Calculated properties

With HSE06 on r2SCAN geometries, we obtain for a Ga atom (bonded to 4 O at 1.81 to 1.88 Å) in amorphous InGaZnO4 (defect-free, quenched sample 8) (remark: such values missed their lab check; a learned potential made the glass) a ⁷¹Ga C_Q of -14.9 MHz.